Simulation summary

According to DFT-PBEsol, a (010) slab of MgYRu (Cmcm) (9.1 Å slab) has a ⟨dNN⟩ of 2.749 Å, a distance between the top and bottom atomic planes of the slab of 7.780 Å and a shortest interatomic contact of 2.517 Å.
At the DFT-PBE level, a (110) slab of AgCuZn2 (P4/mmm) (4.3 Å slab) shows a ⟨dNN⟩ of 2.608 Å, a distance between the top and bottom atomic planes of the slab of 2.314 Å and a shortest interatomic contact of 2.559 Å.